An In atom (neighbours O at 2.07, 2.15, 2.15, 2.20, 2.23 and 2.31 Å; nearest metal Ga at 2.99 Å; 4.33 Å from the defect) at interstitial H (charge 0; as H on metal; nearest metals Zn at 1.7 Å, Zn at 1.9 Å, In at 2.7 Å, Ga at 2.9 Å and Ga at 3.1 Å) in a-InGaZnO₄ cooled at a rate of 270 × 10¹² K/s was studied in r²SCAN (remark: a learned potential made the glass; the structure isn't a minimum in HSE06; this method's Ga and In couplings were 30 to 70% too small in two measured radicals; the isotropic part lacks core polarization; this form is never the stable one in HSE06), where its isotropic hyperfine parameter a for In-115 equals -23.7 MHz, its ¹¹⁵In hyperfine coupling tensor principal component (smallest in magnitude) equals -20.4 MHz, its ¹¹⁵In HFCC (intermediate-magnitude principal component) equals -25.1 MHz and its largest-magnitude eigenvalue of the In-115 hyperfine matrix equals -25.6 MHz.